* HfNiP (space group P-6m2): MS-B86bl calculated band gap 0.00 eV
* Mg4CuAg (space group P4/mmm): LDA volume 17.5 Å³ per atom
* TaAu5 (space group C2/m), at p = 6 GPa: GGA-PBEsol density of states within about 0.2 eV of the Fermi level 0.441 states/eV per atom
* ordered Mo0.5W0.5O3 (space group Cmm2): AM05 (remark: doubtful) electron effective mass 0.40 electron masses
* BaSr3Pd4Ag2 (space group C2): AM05 formation energy -0.50 eV per atom
* LiYCl4 (space group C2/m): PET-MAD-S 1.6+D3(BJ) (machine-learned potential) volume 24.7 Å³ per atom
* La2AsBi (space group R-3m): r²SCAN density of states within about 0.2 eV of the Fermi level 0.091 states/eV per atom
* L12 Ni3Ge (space group Pm-3m), (111) plane strained biaxially by -1.5%: MS-PBEl mean Fermi velocity 1.608 10⁵ m/s, energy relative to the unstrained cell 6.227 meV/atom, mean in-plane stress, positive in tension -6.875 GPa
* CaLa2Ga3 (space group P4/mmm), +2.4% uniaxial strain along [001]: GGA-PBEsol lowest optical phonon at the zone centre (negative if imaginary) 58.80 cm⁻¹
* Nb2CN (space group P63/mmc): GGA-PBEsol calculated band gap 0.00 eV
* Nb2PdC (space group R-3m): HSE06 density of states within about 0.2 eV of the Fermi level 0.555 states/eV per atom, mean Fermi velocity 5.262 10⁵ m/s
* lithium magnesium borate (space group P-1), in the LiCdBO3 lattice: GGA-PBEsol static dielectric constant 10.3
* Pb3MgS2Se2 (space group R3m): r²SCAN calculated band gap 0.61 eV
* BaAu2SiTe3Se (space group P1), ε = +1.6% along [100], all other strain components zero: HSE06 (remark: without LO-TO splitting) highest zone-center phonon 395 cm⁻¹
* Al4PAsSb2 (space group R3m): mBEEF volume 25.3 Å³ per atom
* Pb4CdS3Se2 (space group I4mm): HSEsol calculated smallest direct gap 0.856 eV